Calculated properties

Within SevenNet-0 (machine-learned potential), Au$_2$GaGd$_2$P [P-6m2, No. 187] is found to have a bulk modulus of 100 GPa. Within RPBE, BaHf$_2$O$_6$Sr [P4/mmm, No. 123] (-1.6% (110) biaxial strain) is found to have a mean electron effective mass of 0.49 electron masses. Within PBEsol, a 2D slab of S$_4$SnZr (in-plane uniaxial ε = +0.8%, ⊥ shortest lattice translation) is found to have an ionization potential of 6.50 eV. SrCo4CrO7 [Cmc21] was studied in r2SCAN, where its calculated gap between filled and empty bands at the mesh's k-points, which can be wider than the band gap (0 if under 0.1 eV) equals 0.00 eV. InN$_5$Sc$_4$ [I4/m, No. 87] was studied in r2SCAN+D3(BJ)-ATM, where its static dielectric constant equals 39.5. defect chalcopyrite HgAl2Se4 [I-4] (+3% biaxial strain in the (110) plane) was studied in PBEsol, where its energy relative to the unstrained cell equals 10.21 meV/atom and its mean in-plane stress, positive in tension equals 2.116 GPa. Within HSE06@PBE, InAlN2 [P3m1] (-1% biaxial strain in the (10-10) plane) is found to have a calculated smallest direct gap of 2.103 eV. When Al0.5In0.5N (alloy, wurtzite, P63mc) is measured, the optical gap is 2.56 eV (film, sputtered on sapphire, degenerate n-type 10^20-10^21 cm-3, Burstein-Moss shifted). Within r2SCAN+D3(BJ), Br$_3$P [P6$_3$, No. 173] (-0.5% (0001) biaxial strain) is found to have a strain normal to the (0001) plane of 0.622 %.